First-principles data

Co$_8$Pt (space group No. 139) | TM | N(E) within ~0.2 eV of E$_F$: 0.999 states/eV per atom | spin polarisation of the electronic states near the Fermi level: -70.15 % | max. atomic spin moment m$_s$: 1.786 Bohr magnetons
Ba$_6$CdBiSb (space group No. 174) | HSE06 hybrid DFT (remark: doubtful: it includes the strain energy of another functional's geometry) | formation energy per atom: -0.70 eV per atom